| Crystal | Symmetry | Case | Theory | Result | expt. |
|---|---|---|---|---|---|
| F4SbTl | P2_1/m | - | HSE06 | total magnetic moment per atom 0.0 Bohr magnetons per atom | - |
| I4PbSn | C2/m | - | HSE06+D3 | average volume per atom 40 Å³ per atom | - |
| Li2S3Zr | P-1 | - | r2SCAN | ρ 3.13 g/cc; E_hull (compound itself excluded from the hull) 22 meV/atom; cohesive energy (E_coh) 4.66 eV per atom | - |
| Pd3In | Pm-3m | - | r2SCAN | width of the hyperbolic energy window 0.00 eV; C*ab 7; L* value 85; CIELAB red–green component -1; b* value 7; minimum plasma energy over polarizations 5.42 eV | - |
| KBiS2 | R-3m | - | r2SCAN | high-frequency relative permittivity 6.91; lowest optical phonon frequency ω_opt(Γ) 61 cm^-1; highest zone-centre vibrational frequency including the LO shift 271 cm^-1; average frequency of the IR-active modes 69 cm^-1 | - |
| Os2AlSi | Fm-3m | - | PBEsol | average volume per atom 13 Å³ per atom | - |
| S2Th | Fm-3m | - | r2SCAN | E_f -2.3 eV per atom | S2Th (Pnma): formation enthalpy = -626.3 kJ/mol (298 K) |
| Ag3CuDySc | P4mm | - | PBEsol, Reuss's bound at 300 K | bulk modulus in the Reuss approximation at 300 K calculated with the PBEsol functional 92.2 GPa | - |
| Bi2IrRhZr2 | P-4m2 | - | r²SCAN+D4 | average volume per atom 22 Å³ per atom | - |
| Ga2GeTe | I-42d | - | HSE06 | theoretical bandgap 1.0 eV | - |
| CaGeLi2O4 | I-42m | wavelength: 1064 | at 1064 nm, r²SCAN carried to HSE06's gap by Miller's rule | effective NLO coefficient at 1064 nm for optimised phase-matching angles 0.00 pm/V; phase-matched figure of merit d_eff²/n³ at 1064 nm 0.00 pm²/V²; Kurtz–Perry effective NLO coefficient dKP at a fundamental wavelength of 1064 nm 0.53 pm/V; max. d_SHG (all polarizations parallel, λ = 1064 nm) 0.73 pm/V | - |
| B2O6RbSb | Cc | - | r2SCAN | theoretical bandgap 3.7 eV | - |